Computed values

HfV₂O₆ (space group C2/m) / r2SCAN+U / cell volume per atom 13.6 Å^3/atom
La₄Pt₂Bi (space group I4̄2d) / r2SCAN+rVV10 / cell volume per atom 29.9 Å^3/atom
ZrRhCu₂ (111) (space group I4/mmm) / r2SCAN+rVV10 / work function Φ 4.32 eV
ErRh2Si2 (space group I4/mmm) / r2SCAN / heat of formation -1.20 eV/atom
FeCr(PO₄)₂ (space group P2₁/m) / r2SCAN+U / compression modulus 76 GPa
nickel germanate (space group Fd3̄m) / HSE06 (remark: without scattering by spins) / HSE06 lattice thermal conductivity in the a direction at 300 K from the phonon BTE 34.67 W/(m·K) / lattice contribution to the thermal conductivity along b at 300 K (Boltzmann transport, HSE06 hybrid functional) 34.67 W/(m·K) / c-axis κl at T = 300 K obtained by solving the BTE at the HSE06 level 34.67 W/(m·K) / mean lattice contribution to the thermal conductivity at 300 K with all elements monoisotopic (Boltzmann equation, HSE06) 35.74 W/(m·K) / largest eigenvalue of the HSE06 κl tensor at 300 K 34.67 W/(m·K)
D023-ZrGa₃, wavelength: 1550, thickness: 10 / r2SCAN / smallest eigenvalue of the plasma frequency tensor 3.68 eV / intermediate-to-maximum principal plasma frequency ratio 1 / reflectance at 1550 nm 72 % / plasmonic figure of merit −ε′/ε″ at 1550 nm 0.24 / CIELAB L* 81 / a* (CIE 1976 L*a*b*) -1
Tc₄FeAl₅ (015) (space group Pmmm) / r2SCAN / surface energy 1.77 J m-2